Calculated properties

GFN1-xTB (tight binding) run on tetragonal Al₆P₅As (space group P4̄m2), under uniaxial strain of +0.8% in the [001] direction finished: E_strain = 0.276 meV per atom, stress along the uniaxial loading direction (positive for tension) = 0.516 GPa
DFT-r2SCAN run on TiV2C (space group Cmcm) finished: density of states within about 0.2 eV of the Fermi energy = 0.655 states/eV per atom
DFT-HSE06 run on triclinic Au₂La₂S₅O (space group P1) finished: calculated band gap E_g = 1.63 eV
DFT-PBEsol run on trigonal Zn₂SrBaSiGe (space group P3m1) finished: polycrystalline Poisson's ratio ν (Hill average) = 0.212, speed of sound (longitudinal, polycrystalline) = 4.407 km s⁻¹, v_t (polycrystal) = 2.664 km s⁻¹, Debye temperature (elastic) = 300.6 K
rVV10 run on LuHBrI (space group P63mc) finished: lowest optical-branch frequency at the BZ center (negative for an imaginary mode) = 15.44 cm-1
DFT-PBEsol run on TiTa2Mo (space group P4/mmm) finished: volume = 16.7 A^3/atom
DFT-PBEsol run on cubic InSc₇ (space group Fm3̄m) finished: density of states within about 0.2 eV of the Fermi energy = 1.400 states/eV per atom, Voigt–Reuss–Hill shear modulus = 32.00 GPa, VRH Young's modulus = 81.59 GPa, elastic tensor component C11 = 83.09 GPa, elastic tensor component C12 = 49.03 GPa, elastic tensor component C44 = 48.76 GPa
PET-OMat-S (machine-learned potential) run on tetragonal Pt₂Zr₂Ca (space group I4/mmm) finished: bulk elastic modulus = 103 GPa